TaNbCN (Cm) (-3.6% uniaxial strain along [010], other dimensions held) was studied in PBEsol, where its mean nearest-neighbor separation equals 2.169 angstrom, its minimum distance from C to its nearest neighbors equals 2.154 angstrom and its d_max from C to its first coordination shell equals 2.222 angstrom.

Hf4Ni7Ge6 (Im-3m) (+0.8% uniaxial strain along [001]) was studied in PBEsol, where its average volume per atom equals 14.1 Å³/atom.